Computed values

Co3MnLa2Ge4 (No. 21) by DFT (PBEsol) (remark: doubtful) -> heat of formation -0.59 eV/atom
GaZn2Ag (No. 160), +1.12% shear strain between [1-100] and [11-20] by r2SCAN meta-GGA -> mean nearest-neighbor separation 2.719 Å, smallest first-neighbour distance of silver 2.727 Å, largest Ag–ligand distance in the first coordination shell 2.933 Å